Simulation summary

Fe (#229), Cl diffusing interstitially, FM order, highest TS for 3D diffusion, CN(Cl–Fe) = 6 by RPBE -> shortest Cl-Fe distance 2.00 Å, distance of Cl from the nearest ideal Fe site 1.49 Å, length of Cl's hop 0.71 Å